Compound & Case & Method & Remark & Bond dissociation energy D_0 [eV] \\
\hline
gas-phase dissociation AsMe3 → AsMe2 + CH3 & - & ωB97M-V//ωB97X-D3(BJ) & not checked against measurements & 2.74 \\
gas-phase Co(CO)$_2$(NO)(PH$_3$) fragmentation yielding Co(CO)$_2$(PH$_3$) and NO & - & ωB97M-V//ωB97X-D3(BJ) & not checked against measurements; spin-contaminated & 1.69 \\
the gas-phase dissociation NH → N + H & - & PBE0-D3(BJ)//ωB97X-D3(BJ) & not checked against measurements & 3.47 \\
gas-phase dissociation InCl3(NCMe) → InCl2(NCMe) + Cl & NCMe: acetonitrile & r²SCAN-D4//ωB97X-D3(BJ) & not checked against measurements & 3.91 \\